PET-OMat-S (machine-learned potential) run on CdZnTe2 (P-4m2) finished: formation enthalpy = -0.46 eV atom⁻¹
PET-MAD-S 1.6 (machine-learned potential) run on monoclinic In₂GaPSb₂ (C2/m) finished: formation enthalpy = 0.00 eV atom⁻¹
r²SCAN run on monoclinic ordered In₀.₅Al₀.₅As₀.₇₅P₀.₂₅ (Pm) finished: formation enthalpy = -0.51 eV atom⁻¹
SevenNet-0 (machine-learned potential) run on cubic ScRuGe₂ (Fm3̄m) finished: formation enthalpy = -0.53 eV atom⁻¹
LDA run on MoNiSi (F-43m) finished: formation enthalpy = -0.02 eV atom⁻¹
PBE run on trigonal Ge₂SbInS₅ (P3m1) (remark: doubtful: it includes the strain energy of another functional's geometry) finished: formation enthalpy = -0.29 eV atom⁻¹
PBEsol run on rhombohedral LaPt₂Si (R3̄m) finished: formation enthalpy = -1.02 eV atom⁻¹
LDA run on tetragonal RbGaCuAs₂ (P4̄m2) finished: formation enthalpy = -0.19 eV atom⁻¹
SCAN run on SnPb3CGe3 (Cm) (remark: doubtful: it includes the strain energy of another functional's geometry) finished: formation enthalpy = 0.52 eV atom⁻¹
SevenNet-0 (machine-learned potential) run on monoclinic Ag₂In₃ (C2/m) finished: formation enthalpy = -0.01 eV atom⁻¹
SevenNet-0 (machine-learned potential) run on rhombohedral Ge₂SiN₄ (R3m) finished: formation enthalpy = -0.28 eV atom⁻¹
PET-MAD-S 1.6 (machine-learned potential) run on rhombohedral GeBi₂Te₄ (R3̄m) (remark: doubtful: it includes the strain energy of another functional's geometry) finished: formation enthalpy = 0.01 eV atom⁻¹ [experiment: formation enthalpy -114 kJ/mol]
PBE+U run on rhombohedral LiFe₂Co₃O₈ (R3m) finished: formation enthalpy = -1.59 eV atom⁻¹
MACE-MPA-0 (machine-learned potential) run on tetragonal SrCu₂O₂ (I4₁/amd) finished: formation enthalpy = -1.48 eV atom⁻¹
r²SCAN run on monoclinic MoSeTe (Pm) (remark: doubtful: it includes the strain energy of another functional's geometry) finished: formation enthalpy = -0.51 eV atom⁻¹
r²SCAN run on cubic GeZrO₃ (Pm3̄m) finished: formation enthalpy = -2.19 eV atom⁻¹
SevenNet-l3i5 (machine-learned potential) run on orthorhombic TiMo₆ (Fmmm) finished: formation enthalpy = -0.04 eV atom⁻¹
LDA run on tetragonal Ba₂HfMnO₆ (P4/mmm) (remark: not the ground state; doubtful: it includes the strain energy of another functional's geometry) finished: formation enthalpy = -3.08 eV atom⁻¹
r²SCAN run on tetragonal ZnSnO₂ (P4mm) (remark: doubtful: it includes the strain energy of another functional's geometry) finished: formation enthalpy = -1.29 eV atom⁻¹
PBE run on monoclinic CdMnO₂ (C2/m) finished: formation enthalpy = -1.15 eV atom⁻¹
r²SCAN+rVV10 run on trigonal Sc₂Bi₂AsCl (P3m1) finished: formation enthalpy = -0.73 eV atom⁻¹
rSCAN run on cubic ordered Cd₀.₅Zn₀.₅Ga₂O₄ (F4̄3m) (remark: doubtful: it includes the strain energy of another functional's geometry) finished: formation enthalpy = -1.94 eV atom⁻¹
PBEsol run on orthorhombic CdHgZnSe₃ (Imm2) finished: formation enthalpy = -0.46 eV atom⁻¹
r²SCAN run on orthorhombic AsSbSeTe₂ (Imm2) finished: formation enthalpy = 0.10 eV atom⁻¹
MACE-MPA-0 (machine-learned potential) run on HgZrN2 (R-3m) finished: formation enthalpy = -0.31 eV atom⁻¹
LDA run on MoReS4 (P-6m2) (remark: doubtful: it includes the strain energy of another functional's geometry) finished: formation enthalpy = -0.76 eV atom⁻¹
PBE run on GeBiSbTe₄, free-standing 2D crystal finished: formation enthalpy = -0.13 eV atom⁻¹
PBEsol run on cubic CrFe₂Al (Fm3̄m) finished: formation enthalpy = -0.18 eV atom⁻¹
PBEsol run on cubic ordered BaTe₀.₇₅Se₀.₂₅ (Pm3̄m) finished: formation enthalpy = -1.82 eV atom⁻¹
r²SCAN run on hexagonal TaWB₄ (P6̄m2) (remark: doubtful: it includes the strain energy of another functional's geometry) finished: formation enthalpy = -0.50 eV atom⁻¹
PBEsol run on hexagonal ordered YGa₀.₅Al₀.₅O₃ (P6̄m2) finished: formation enthalpy = -3.10 eV atom⁻¹
PET-OMat-S (machine-learned potential) run on Co2PtNi9 (P4/mmm) finished: formation enthalpy = -0.01 eV atom⁻¹